DFT results

NbZr2Ru4Ge2Si2 (Immm)
functional: BLYP
near-Fermi-level density of states (DOS, window half-width ≈ 0.4 eV): 0.583 states/eV per atom

ScAsO$_3$ (R3m, no. 160)
functional: r2SCAN+D3(BJ)
lowest optical phonon frequency at Γ (imaginary shown as negative): 179.8 cm-1
average high-frequency dielectric constant: 3.769
directionally averaged long-wavelength refractive index: 1.942
birefringence (n$_e$ − n$_o$): -0.127

ordered Mg$_{0.5}$Zn$_{0.5}$O (C2/m, no. 12), (001) biaxial strain, ε = -1.5%
functional: DFT (r2SCAN)
volume: 9.3 Å³/atom

HfZrTaTe$_6$ (P3m1, no. 156)
functional: DFT (LDA)
remark: doubtful: it includes the strain energy of another functional's geometry
E$_{form}$: -0.64 eV atom⁻¹

ordered Cd$_{0.25}$Mg$_{0.75}$S$_{0.625}$Te$_{0.375}$ (P3m1, no. 156), (0001) biaxial strain, ε = +0.5%
functional: hybrid DFT (HSE06)
calculated E$_g$ (direct): 1.413 eV
hole conductivity effective mass (directional harmonic mean): 0.382 m₀
E$_{strain}$: 0.314 meV atom⁻¹
mean in-plane stress σ$_∥$ (positive = tensile): 0.423 GPa

Yb$_2$NiPdSb$_2$ (P$\bar{4}$m2, no. 115), constrained to the Yb$_2$PdPtSb$_2$ lattice
functional: SevenNet-l3i5 (machine-learned potential)
G$_{VRH}$: 19.20 GPa
Hill-averaged Young's modulus: 51.31 GPa
c$_{11}$: 80.77 GPa
c$_{12}$: 43.09 GPa
c$_{13}$: 34.08 GPa
c$_{33}$: 87.21 GPa

V$_4$MnMo$_3$ (Im$\bar{3}$m, no. 229)
functional: DFT (PBEsol)
volume: 13.4 Å³/atom

Co$_2$Cu$_4$AgNi (Pmm2, no. 25)
functional: MACE-MPA-0 (machine-learned potential)
G$_{VRH}$: 52.87 GPa
Hill-averaged Young's modulus: 140.6 GPa
ν (Hill average): 0.330
polycrystalline longitudinal sound velocity: 4.802 km s⁻¹
polycrystalline shear wave velocity: 2.421 km s⁻¹
Debye temperature from elastic constants: 349.2 K

ScInO3 (R-3)
functional: DFT (PBEsol)
volume: 13.1 Å³/atom

TaNbPd (P4/nmm, no. 129)
functional: SCAN+rVV10
remark: doubtful: it includes the strain energy of another functional's geometry
E$_{form}$: -0.28 eV atom⁻¹

ZnIn$_2$ (Fm$\bar{3}$m, no. 225)
functional: DFT (r2SCAN)
ν (Hill average): 0.362
polycrystalline longitudinal sound velocity: 3.166 km s⁻¹
polycrystalline shear wave velocity: 1.471 km s⁻¹
Debye temperature from elastic constants: 172.7 K

InGa7Se7S (P3m1), +1% biaxial strain in the (0001) plane
functional: HSE06@PBE
calculated band gap: 1.36 eV

V$_4$PbC$_2$As (P$\bar{6}$m2, no. 187)
functional: r2SCAN+rVV10
remark: doubtful: it includes the strain energy of another functional's geometry
E$_{form}$: -0.46 eV atom⁻¹

CoNiCu (P3m1, no. 156), under 8 GPa
functional: DFT (LDA)
near-Fermi-level density of states (DOS, window half-width ≈ 0.2 eV): 0.994 states/eV per atom
average electron speed at the Fermi level: 3.111 10⁵ m/s
spin polarisation in the vicinity of the Fermi level: -61.46 %
largest local magnetic moment (spin contribution): 1.426 μ_B
E$_{MAE}$ (easy axis > 0): 0.044 meV atom⁻¹
magnetocrystalline anisotropy energy per unit volume (positive values favor an easy axis): 0.711 MJ/m³

C18H15IF3NO (P1)
functional: rVV10
remark: doubtful: the cell isn't fully relaxed
hole conductivity effective mass (directional harmonic mean): 2.873 m₀
G$_{VRH}$: 4.60 GPa
Hill-averaged Young's modulus: 12.42 GPa
ν (Hill average): 0.351

ordered Zn$_{0.5}$Hg$_{0.5}$S$_{0.25}$Te$_{0.75}$ (P3m1, no. 156)
functional: DFT (r2SCAN)
ρ: 6.649 g/cm³
average distance from each atom to its closest neighbor: 2.604 angstrom
unit-cell parameter a: 4.360 angstrom
c-axis lattice parameter: 14.36 angstrom
⟨d⟩ from the Zn site to its 4 NNs: 2.623 angstrom

C$_{10}$H$_{22}$MgN$_4$O$_{16}$P$_4$ (P$\bar{1}$, no. 2), under 4 GPa
functional: r2SCAN+D3(BJ)
calculated band gap: 4.65 eV

ordered Mg$_{0.25}$Hg$_{0.25}$Zn$_{0.5}$Te (Amm2, no. 38)
functional: LAK
remark: doubtful: it includes the strain energy of another functional's geometry
E$_{form}$: -0.53 eV atom⁻¹

ordered Sr$_{0.5}$Ca$_{0.5}$NbO$_3$ (Pmn2$_1$, no. 31), uniaxial [010] strain of +1.5%
functional: DFT (PBEsol)
volume: 12.6 Å³/atom

NiLi$_8$ (I4/mmm, no. 139)
functional: MACE-MPA-0 (machine-learned potential)
c$_{44}$: 16.37 GPa
ν (Hill average): 0.329
polycrystalline longitudinal sound velocity: 5.338 km s⁻¹
polycrystalline shear wave velocity: 2.697 km s⁻¹
Debye temperature from elastic constants: 350.3 K

B4O7Zn (Cmcm, No. 63)
functional: SevenNet-0 (machine-learned potential)
B$_0$: 210 GPa

ZrO2 (P3121)
functional: AM05+U
remark: doubtful
hole conductivity effective mass (directional harmonic mean): 2.199 m₀

MnReB$_8$ (P2/m, no. 10)
functional: DFT (PBEsol)
lowest optical phonon frequency at Γ (imaginary shown as negative): 235.2 cm-1

Ba2AgLiTe2F2 (P-4m2)
functional: hybrid DFT (HSE06)
CBM effective mass: 0.30 m₀